Calculated properties

aqueous [Ge(C2H4NO2)(OH)3], trigonal bipyramidal, singlet, ligand bound by 1 O on N and 1 carbonyl O, protonated at amide N; ligand, in any protonation state: acetohydroxamate | B3LYP-D4/C-PCM with no outer waters | bond length from Ge to the ligand's O on N: 1.881 Å | bond length from Ge to the ligand's carbonyl O: 2.081 Å | minimum germanium–oxygen bond length to an OH ligand: 1.787 angstrom | longest Ge–O(hydroxide) bond length: 1.809 angstrom